{"compound": "mercury lead tin sulfide Hg2Pb3SnS6", "space_group": "P3m1", "method": "vdW-DF2", "calculated smallest direct gap [eV]": 0.628}
{"compound": "Al7PAs2Sb4", "space_group": "R3m", "method": "PBEsol", "calculated smallest direct gap [eV]": 0.309}
{"compound": "La2BiAsO4Te2", "space_group": "Amm2", "method": "HSE12", "calculated smallest direct gap [eV]": 1.446}
{"compound": "Al6 B1 P7", "space_group": "R3m", "method": "HSE06", "calculated smallest direct gap [eV]": 1.907}